DFT results

We ran r²SCAN+rVV10 with HSE06 band edges on a Sb self-interstitial (Sb(i)) in ZnSiSb2 [No. 122] and found that its unpaired-electron count n_unp at a net charge of +1 is 0.00, its unpaired-electron count n_unp at a net charge of 0 is 1 and its unpaired-electron count n_unp at a net charge of -1 is 0.00.
When a vacancy of In next to a vacancy of O in bixbyite In2O3 [Ia-3] is calculated with hybrid DFT (HSE06) (remark: the host may rearrange around v_In–v_O(+3); the host may rearrange around v_In–v_O(+2)), the (3+/2+) level relative to the valence band maximum is 0.32 eV and the (3+/2+) level's depth below the conduction band minimum is 2.28 eV.